Calculated properties

interstitial O near the interface of amorphous Al2O3 on amorphous InGaZn4O7, 6.4 Å into the amorphous InGaZn4O7 from interface 2, bonded to 3 In at charge 0, bonded to 3 In at charge -2 by HSE06 (remark: one site in one model; its depth differs with its charge; this method missed its lab check) → isotropic O-17 hyperfine coupling of the atom with the most spin (charge state -1) -53.7 MHz
interstitial oxygen near the interface between amorphous SiO2 and amorphous InGaZnO4 in model 2, 4.0 Å into the amorphous InGaZnO4 from interface 2, bonded to 2 In + 1 Zn at charge +2, bonded to 2 In + 1 Zn at charge -2 by HSE06 (remark: one site in one model; the defect moves or rebonds away from this site; this method missed its lab check) → isotropic O-17 hyperfine coupling of the atom with the most spin (charge state +1) -54.9 MHz